{"formula": "Hf3ZrO8", "sg": "P-4m2", "case": "-2% biaxial strain in the (001) plane", "xc": "PET-OMat-S (machine-learned potential)", "strain-induced change in total energy [meV/atom]": 16.30, "direction-averaged in-plane stress σip (positive for tension) [GPa]": -11.82}
{"formula": "WSSe", "sg": "P-3m1", "case": "-1.5% biaxial strain in the (0001) plane", "xc": "PBE+D3(BJ)", "strain-induced change in total energy [meV/atom]": 7.365, "direction-averaged in-plane stress σip (positive for tension) [GPa]": -4.229}
{"formula": "Ti2SrBaO6", "sg": "Cm", "case": "-1.5% uniaxial strain along [010]", "xc": "rigid-ion Morse (force field)", "remark": "doubtful", "strain-induced change in total energy [meV/atom]": 1.306, "σ_uniaxial (tensile > 0) [GPa]": -2.294}
{"formula": "FeRuBi2O6", "sg": "R3", "case": "-0.8% biaxial strain in the (0001) plane", "xc": "MACE-MPA-0 (machine-learned potential)", "strain-induced change in total energy [meV/atom]": 1.011, "direction-averaged in-plane stress σip (positive for tension) [GPa]": -1.617}
{"formula": "selenospinel Rh2CuSe4", "case": "-1% biaxial strain in the (110) plane", "xc": "CHGNet 0.3.0 (machine-learned potential)", "strain-induced change in total energy [meV/atom]": 0.581, "direction-averaged in-plane stress σip (positive for tension) [GPa]": -0.521}
{"formula": "NbTaAg2O6", "sg": "R3", "case": "+1% biaxial strain in the (11-20) plane", "xc": "PBE", "strain-induced change in total energy [meV/atom]": 1.317, "direction-averaged in-plane stress σip (positive for tension) [GPa]": 1.887}
{"formula": "BiLa4Sb3", "sg": "Pm-3m", "case": "-2.25% uniaxial strain along [001], other dimensions held", "xc": "r2SCAN", "strain-induced change in total energy [meV/atom]": 8.074, "σ_uniaxial (tensile > 0) [GPa]": -3.376}
{"formula": "ordered CoGe0.5Si0.5", "sg": "P2_1", "case": "+3% shear strain between [001] and [010]", "xc": "PET-OMat-S (machine-learned potential)", "strain-induced change in total energy [meV/atom]": 3.270, "σ_shear [GPa]": 2.972}
{"formula": "ordered Hf0.5Zr0.5S2", "sg": "P-3m1", "case": "-1.6% biaxial strain in the (0001) plane", "xc": "MACE-MPA-0+D3(BJ) (machine-learned potential)", "strain-induced change in total energy [meV/atom]": 6.550, "direction-averaged in-plane stress σip (positive for tension) [GPa]": -3.086}
{"formula": "Pt3Ni3Zr4Hf2Ge6", "sg": "P-4m2", "case": "+1.5% shear strain between [100] and [001]", "xc": "PBE", "remark": "doubtful: it includes the strain energy of another functional's geometry", "strain-induced change in total energy [meV/atom]": 1.090}
{"formula": "anatase HfO2", "sg": "I4_1/amd", "case": "-1% biaxial strain in the (001) plane", "xc": "PBE", "strain-induced change in total energy [meV/atom]": 2.617, "direction-averaged in-plane stress σip (positive for tension) [GPa]": -2.826}
{"formula": "β-Si3N4", "sg": "P6_3/m", "case": "+1.6% biaxial strain in the (11-20) plane, other dimensions held", "xc": "PBEsol", "strain-induced change in total energy [meV/atom]": 9.441, "direction-averaged in-plane stress σip (positive for tension) [GPa]": 8.775}
{"formula": "Bi2Sb2S3Te3", "sg": "Cm", "case": "-1.5% uniaxial strain along [010]", "xc": "PET-MAD-S 1.6+D3(BJ) (machine-learned potential)", "strain-induced change in total energy [meV/atom]": 1.084, "σ_uniaxial (tensile > 0) [GPa]": -0.798}
{"formula": "ordered W0.5Mo0.5N", "sg": "P3m1", "case": "+2.4% biaxial strain in the (0001) plane", "xc": "PET-MAD-S 1.6 (machine-learned potential)", "strain-induced change in total energy [meV/atom]": 9.897, "direction-averaged in-plane stress σip (positive for tension) [GPa]": 5.748}
{"formula": "HfTiB2", "sg": "Pmc21", "case": "-1.5% biaxial strain in the (001) plane", "xc": "PET-OMat-S (machine-learned potential)", "strain-induced change in total energy [meV/atom]": 7.737, "direction-averaged in-plane stress σip (positive for tension) [GPa]": -7.186}
{"formula": "PbNaKN2", "sg": "P-4m2", "case": "-0.75% uniaxial strain along [110]", "xc": "CHGNet 0.3.0 (machine-learned potential)", "strain-induced change in total energy [meV/atom]": 0.393, "σ_uniaxial (tensile > 0) [GPa]": -0.768}